Simulation summary

an ordered Ga0.8Al0.2Sb(100) slab (#82) (19.4 Å thick) was studied in TASK, where its E_vac − E_CBM equals 3.66 eV. Within WC, a Cs2TeI4(101) slab (#139) (19.3 Å thick) is found to have an E_vac − E_CBM of 3.33 eV.